Formula; Space group; System; Method; Result
C28H32CdO9; C2; -; r²SCAN+D3(BJ); effective mass of electrons 3.22 m0
AlInO3; R3c; -1.5% biaxial strain in (0001), no Poisson relaxation; DFT-r2SCAN; static dielectric constant κ 12.0